Nb2Se (P4/nmm), sheet, 2 layers; rev-vdW-DF2; work function 4.20 eV